gas-phase dissociative electron attachment e⁻ + IrCp(CO) → Ir(CO) + Cp⁻; ωB97M-V//ωB97X-D3(BJ) (remark: not checked against measurements; a ground state's spin is unsure); thermochemical threshold energy at 0 K: 1.39 eV
uncovered TiN(100) vs. amorphous Si3N4 functionalized with NH2 at 4.3/nm² and NH at 4.3/nm², initial uptake of (2,4-dimethylpentadienyl)(ethylcyclopentadienyl)ruthenium after the inhibitor acetic acid (100 Pa; a layer with a one-molecule gap in each cell wherever it stays), partial pressure of the precursor: 10 Pa; transition-state theory on optB88-vdW//r2SCAN+rVV10 (no better than guessing on published processes) (remark: r2SCAN+rVV10 missed its lab check on sticking probabilities; first steps on ideal surfaces, not a film's selectivity; one patch of a glass that a learned potential made; the limits are for a further step that takes 1 s or no time; the slab has a lower form; this approach missed its lab check on selectivity; uptake on Si3N4 is rough; uptake on TiN(100) is rough); lower limit of log10 of the uptake rate on TiN(100) over that on Si3N4 (150 °C): -0.6; upper limit of log10 of the uptake rate on TiN(100) over that on Si3N4 (150 °C): 26.3
5-layer stack of MoS2 in AbA CaC BcB CbC BcB stacking, site order: bottom to top, uppercase = anion; rev-vdW-DF2 (remark: not checked against measurements); lattice constant (fixed at the lone layer's): 3.163 Å; interlayer binding energy (per interface): 22.71 meV/Å²; electrostatic potential step (vacuum above minus below): 126.1 mV; out-of-plane 2D polarization (positive upward): 1.117 pC/m
gas-phase dissociative electron attachment e⁻ + Se(vinyl)Cl → SeCl + C2H3⁻; CCSD(T)//ωB97X-D3(BJ) (remark: not checked against measurements); thermochemical threshold energy at 0 K: 2.37 eV
hydrogen-covered AlN(0001), reaction AlCl3(g) + H* → AlCl2* + HCl(g) (exchange with a surface group; the molecule's Cl atom bonds to the surface group's H atom, and the rest of the molecule stays on the surface) at a surface Al atom, 0.75 ML H coverage, 1.00 nm² surface cell; r2SCAN+rVV10; zero-point correction to the activation barrier (from the adsorbed state): -0.11 eV; zero-point correction to the transition-state energy (relative to the separated reactants): -0.04 eV; zero-point correction to the adsorption energy before reaction: 0.07 eV; zero-point correction to the reaction energy (from the separated reactants to the separated products): -0.02 eV
the gas-phase reaction LaCl3(thf) → LaCl3 + THF, thf: tetrahydrofuran; ωB97M-V//PBE0-D3(BJ) (remark: not checked against measurements); bond dissociation enthalpy at 298 K: 127.5 kJ/mol; Gibbs energy of reaction at 298 K and 1 bar: 81 kJ/mol; Gibbs energy of reaction at 500 K and 1 bar: 46 kJ/mol; Gibbs energy of reaction at 700 K and 1 bar: 12 kJ/mol
the gas-phase reaction MoOF4 + Si(OH)2(OSiH3)2 → Mo(OSi(OH)(OSiH3)2)(OH)F4, second reactant: a molecular model of a geminal silanol; surface modeled: silica; transition-state theory with Eckart tunneling on ωB97M-V//ωB97X-D3(BJ) (remark: not checked against measurements); log10 of the rate constant in cm³ molecule⁻¹ s⁻¹ (100 °C, high-pressure limit): -28.1; log10 of the rate constant in cm³ molecule⁻¹ s⁻¹ (200 °C, high-pressure limit): -25.7; log10 of the rate constant in cm³ molecule⁻¹ s⁻¹ (300 °C, high-pressure limit): -24.1; log10 of the rate constant in cm³ molecule⁻¹ s⁻¹ (400 °C, high-pressure limit): -22.9
interstitial F in amorphous InGaZnO4 of low density (5.24 g/cm³), at a site where it rests at charge -1 as a fluoride ion, with F bonded to Zn at 1.96 Å, Zn at 1.98 Å, Fermi level at the conduction band minimum, against ½F2; DFT-HSE06 (remark: a learned potential made the glass; not checked against measurements; one site in one model); formation energy (charge -1): -3.55 eV